Q: What does a search for hops corrected in HSE06 (with a learned potential, which alone relaxed some or all structures) give for Mo$_3$Y$_2$O$_{12}$ (space group C2/c) (ion: Cu, by: interstitial, directions: 1)?
A: The migration barrier for interstitial Cu along the easiest path, by HSE06 is 2.69 eV.

Task: estimate the DFT (PBEsol) result for SnZrO$_4$ (110) (space group P2/c).
Answer: surface energy 1.3 J/m²

Q: What does r2SCAN+rVV10 give for Co3Se4 (space group P-3m1)?
A: The energy of formation is -0.3 eV per atom.
Measurements on Co0.75Se (alloy, γ) find a formation enthalpy of -71.4 kJ/mol (873 K result recalculated to 298 K with estimated heat capacity, isopiestic vapour pressure).

Q: What does hybrid DFT (HSE06) give for HfCa$_6$O$_8$ (space group Fm-3m)?
A: The static permittivity is 12.